the intermediate in the aqueous cleavage of the Si-Cl bond of SiCl(OH)2-Cl by F⁻, 3 further explicit waters, etchant at 1 mol/L, associative path; at this point: adduct by ωB97M-V/SMD//B3LYP-D4 -> Si-Cl Wiberg bond order (bond to the leaving group) 0.53, intrinsic atomic orbital charge on the central Si 1.71 e, intrinsic atomic orbital charge on the leaving Cl -0.59 e, Si-F Wiberg bond order (new bond) 0.59
the transition state in the aqueous cleavage of the Si-Cl bond of Si(OSiH3)(OH)2-Cl (a cluster model of SiO2 with leftover Cl) by OH⁻, 3 further explicit waters, etchant at 1 mol/L, direct path with no adduct; at this point: Si-O forms and Si-Cl breaks by ωB97M-V/SMD//B3LYP-D4 -> Si-Cl Wiberg bond order (bond to the leaving group) 0.56, intrinsic atomic orbital charge on the central Si 1.73 e, intrinsic atomic orbital charge on the leaving Cl -0.56 e, Si-O Wiberg bond order (forming bond) 0.24